Computed values

Ga2PSb (11-20) (P3m1, trigonal), t_film = 10.2 Å by LDA → E_vac − E_VBM 5.01 eV
Ga2Al3As3Sb2 (100) (Imm2, orthorhombic), t_film = 8.3 Å by r²SCAN → E_vac − E_VBM 5.00 eV
MnN (I4/m), (110) surface, 10.5 Å film by r²SCAN → E_vac − E_F 5.41 eV
La2Ir4GeAs3 (P-4m2, tetragonal), Ga_Ge defect, sublattice concentration 1/4 by r2SCAN+SOC → near-Fermi-level density of states (DOS, window half-width ≈ 0.4 eV) 0.511 states/eV per atom
SrZn11 (I4_1/amd, tetragonal), Ag_Zn defect (site 3 of 3), sublattice concentration 1/22 by r²SCAN → near-Fermi-level density of states (DOS, window half-width ≈ 0.4 eV) 0.194 states/eV per atom
Na2ReI6 (P-31m, trigonal) by LDA (remark: not the ground state) → largest local magnetic moment (spin contribution) 2.043 μ_B
KCuO (I4/mmm, tetragonal), rubidium replacing potassium, 1 in 12 by HSE06 → calculated width of the largest electronic gap close to E_F 2.921 eV, calculated energy of the lowest unoccupied state relative to the highest occupied state 2.921 eV
GaAl5As5Sb (Pm, monoclinic), Se_As defect (site 5 of 5), sublattice concentration 1/20 by r2SCAN+D3(BJ) → energy of substitution 0.66 eV
Mg6Pt5Ag, (001) slab, ~14 Å thick ({101} of the parent tetragonal lattice) by LDA → near-Fermi-level density of states (DOS, window half-width ≈ 0.2 eV) 0.289 states/eV per atom
PbAl2ZrO6 (P-3m1), (10-10) surface, 9.0 Å film by HSE06 → surface formation energy 0.03 J/m2
CdSiPAs (Cc) by PBEsol (remark: without LO-TO splitting) → highest Γ-point phonon frequency 468 cm-1
CoNi2Zn (10-10) (R-3m, rhombohedral), t_film = 5.1 Å by r²SCAN → E_vac − E_F 4.49 eV
fergusonite lutetium niobate, Cd_Lu defect, sublattice concentration 1/4 by r²SCAN → energy of substitution 9.05 eV
Co4NiIn5 (110) (P4/mmm, tetragonal), t_film = 4.4 Å by PBEsol → net spin moment 0.63 μB/atom
Sn2SSe3 (P3m1, trigonal), v_S^0 defect (site 1 of 2), 36 atoms per supercell, pure elements as reference by HSE06+D3(BJ) (remark: doubtful: it includes the strain energy of another functional's geometry) → E_f 1.71 eV
SbSe2 (C2/m, monoclinic) by HSE06+D3(BJ) → calculated width of the largest electronic gap close to E_F 1.244 eV, calculated energy of the lowest unoccupied state relative to the highest occupied state 1.244 eV